crystal  space group  method  result
hexagonal MnFeP  -  PBE with spin-orbit coupling in second variation  PBE magnetic anisotropy constant K -0.06 MJ/m³; PBE magnetic anisotropy energy (MAE) per magnetic atom -0.007 meV; m_orb of the most magnetic atom (PBE) 0.019 μB
Co3Pt  I4/mmm, no. 139  PBE with spin-orbit coupling in second variation  PBE magnetic anisotropy constant K -1.08 MJ/m³; m_orb of the most magnetic atom (PBE) 0.074 μB